{"formula": "NiS2", "sg": "P6_3mc, #186", "case": "under uniaxial strain of -3.6% in the [11-20] direction, other dimensions fixed", "xc": "HSE06+D3(BJ)", "density of electronic states g(E) within roughly 0.2 eV on either side of the Fermi level [states/eV per atom]": 0.190}
{"formula": "Ga2Al2B3As7", "sg": "R3m, #160", "case": "+3% biaxial strain in (0001), no Poisson relaxation", "xc": "DFT-r2SCAN", "calculated E_g [eV]": 0.2}
{"formula": "C12H12N2Po2", "sg": "P-1, #2", "xc": "rVV10", "remark": "without LO-TO splitting", "top zone-centre optical mode [cm-1]": 3112}
{"formula": "Pt3Te2", "sg": "R32, #155", "xc": "DFT-HSE06", "calculated E_g [eV]": 0.0}
{"formula": "WPt4", "sg": "I4/m, #87", "xc": "HISS", "density of electronic states g(E) within roughly 0.2 eV on either side of the Fermi level [states/eV per atom]": 0.546}
{"formula": "BaB2O4", "sg": "R3c", "case": "+2% uniaxial strain along [0001], other dimensions held", "xc": "DFT-PBEsol", "remark": "without LO-TO splitting", "top zone-centre optical mode [cm-1]": 1515}
{"formula": "K3Ca2F7", "sg": "I4/mmm, #139", "xc": "G0W0+BSE", "optical constant k at λ = 193 nm": 0.000}
{"formula": "In2SbAl2P5", "sg": "I-4m2, #119", "xc": "DFT-r2SCAN", "volume per atom [Å3/atom]": 25}
{"formula": "In6GaAlN8", "sg": "P3m1, #156", "case": "(0001) in-plane biaxial strain of +2.4%", "xc": "DFT-r2SCAN", "electron effective mass [m_e]": 0.07}
{"formula": "Rb2CoF4", "sg": "I4/mmm", "case": "+1% uniaxial strain along [110]", "xc": "DFT-PBEsol", "calculated E_g [eV]": 0.0}
{"formula": "AuPTe", "sg": "Cm, #8", "case": "uniaxial strain ∥ [010]: +1.2%", "xc": "DFT-HSE06", "remark": "doubtful", "avg. Fermi velocity v_F [10⁵ m/s]": 7.648}
{"formula": "HfV2C2", "sg": "Immm, #71", "xc": "DFT-r2SCAN", "calculated density [g cm⁻³]": 8.400, "mean nearest-neighbor separation [angstrom]": 2.062, "lattice parameter along the a axis [angstrom]": 3.092, "b-axis length [angstrom]": 3.992, "c-axis lattice parameter [angstrom]": 9.748, "avg. NN distance at the Hf site (4 neighbors) [angstrom]": 2.261}